Simulation summary

Q: What does hybrid DFT (HSE06) give for ZrMgCl6 (P-31c)?
A: The calculated smallest direct band-gap energy Eg,dir is 4.88 eV.

Task: estimate the DFT (r2SCAN) result for the (103) face of AlRuLu2 (P4/mmm).
Answer: E_surf 1.59 J/m²